[Tersoff (force field)] hexagonal-diamond Ge [P63/mmc]: compression modulus = 76 GPa; vs observed: Ge (Fd-3m): bulk modulus = 77.2 GPa
[B3LYP] trigonal InGaAlAs3 [P3m1], (0001) biaxial strain, ε∥ = -4.5%, ε⊥ = 0: computed band gap = 1.26 eV
[Tersoff (force field)] ZnO, (0001) biaxial strain, ε∥ = +1.5%, ε⊥ = 0: strain energy per atom = 5.277 meV/atom, half-trace of the in-plane stress tensor (compression negative) = 4.640 GPa
[DFT-PBEsol] AuCuSn8 [C222] (remark: doubtful): electronic density of states near the Fermi level (within about 0.2 eV) = 0.487 states/eV per atom
[DFT-r2SCAN] orthorhombic Zn5SSe2Te2 [Imm2], -2.4% uniaxial strain parallel to [100]: average volume per atom = 24.0 Å³/atom
[DFT-PBE] tetragonal ordered EuS0.5Te0.5 [P4/mmm] (remark: doubtful): average volume per atom = 30.4 Å³/atom
[DFT-PBEsol] monoclinic Pd2CuSn [P21/m]: electronic density of states near the Fermi level (within about 0.2 eV) = 0.352 states/eV per atom
[DFT-PBEsol] cubic MnRhNiSn [F-43m]: magnetic moment = 1.05 Bohr magnetons per atom; vs observed: MnRhNiSn (L2_1 Heusler, Fm-3m): saturation moment per atom = 1.01 μB
[PET-MAD-S 1.6 (machine-learned potential)] rhombohedral Y2Ga5N7 [R-3m]: E_form = -0.61 eV atom⁻¹
[DFT (LDA)] hexagonal SnTe2 [P63mc]: average volume per atom = 30.1 Å³/atom
[DFT-PBEsol] tetragonal BaZrO3 [I4/mcm], at the lattice parameters of SrZrO3: hole effective mass (harmonic mean over directions) = 2.264 m₀
[DFT-PBEsol] monoclinic Zr2Ta5C7 [C2/m], uniaxial [001] strain of +1.6%, laterally clamped: electronic density of states near the Fermi level (within about 0.4 eV) = 0.303 states/eV per atom, strain energy per atom = 5.452 meV/atom, uniaxial stress (tension positive) = 9.461 GPa